Simulation summary

formula  system  functional  remark  result
rearranged form of amorphous InGaZnO4 with OH, then modified (added HCl: 5.2 per nm²)  recoil ejection of ZnCl from the surface, kick along the outward normal to the group ZnCl as a whole, which has 1 Zn-O and 2 Zn-Cl bonds to the surface and whose Zn lies 1.47 Å below the highest atom, 1.16 nm² cell at 0 K, one trajectory after a recoil of 4.243 eV, the departing fragment being the kicked atoms with any ligands that hung on them, less any that have broken away  r²SCAN molecular dynamics  a learned potential made the glass  sphere-integrated spin magnetization of the escaping fragment at 19.3 fs 0.00 μ_B; sphere-integrated spin magnetization of the escaping fragment at 40.3 fs 0.00 μ_B; sphere-integrated spin magnetization of the escaping fragment at 65.8 fs 0.00 μ_B; sphere-integrated spin magnetization of the escaping fragment at 106.3 fs 0.00 μ_B; sphere-integrated spin magnetization of the escaping fragment at 154.3 fs 0.00 μ_B; sphere-integrated spin magnetization of the escaping fragment at 223.3 fs 0.00 μ_B
fluorinated α-Al2O3(0001), with 15.3 bridging F per nm², then modified (O replaced by 2 F: 0.7 per nm²)  recoil ejection of AlF from the surface, kick along the outward normal to the group AlF as a whole with ligands that it shared with its neighbours, which has 2 Al-O, 3 Al-F and 1 F-Al bonds to the surface and whose Al lies 3.50 Å below the highest atom, 1.37 nm² cell at 0 K, one trajectory after a recoil of 13.75 eV, the departing fragment being the kicked atoms with any ligands that hung on them, less any that have broken away  r²SCAN molecular dynamics  may be off, as the trajectory didn't conserve energy well  sphere-integrated spin magnetization of the escaping fragment at 7.26 fs 0.00 μ_B; sphere-integrated spin magnetization of the escaping fragment at 15.51 fs 0.00 μ_B; sphere-integrated spin magnetization of the escaping fragment at 25.51 fs 0.00 μ_B; sphere-integrated spin magnetization of the escaping fragment at 38.58 fs 0.00 μ_B; sphere-integrated spin magnetization of the escaping fragment at 52.34 fs 0.00 μ_B; sphere-integrated spin magnetization of the escaping fragment at 67.35 fs 0.00 μ_B